Formula & Case & Method & Remark & (+1/0) charge transition level above the VBM of amorphous SiO₂ [eV] & (+1/0) charge transition level below the CBM of amorphous SiO₂ [eV] & E_t − E_v (0/-1), 4H-SiC [eV] & 0/-1 charge-transition level with respect to the 4H-SiC CBM, positive below it [eV] & (0/-1) charge transition level above the VBM of amorphous SiO₂ [eV] & (0/-1) charge transition level below the CBM of amorphous SiO₂ [eV] \\
\hline
vacancy on the Si site near the SiO₂-on-4H-SiC(11̄00) interface & 1.0 Å into the 4H-SiC from interface 1, at a site bonded to 3 C + 1 O & hybrid DFT (HSE06) & one site in one model; the defect moves or rebonds away from this site; includes a wider rearrangement of the stack; this method missed its lab check & 3.74 & 3.73 & 2.26 & 0.87 & 4.41 & 3.06 \\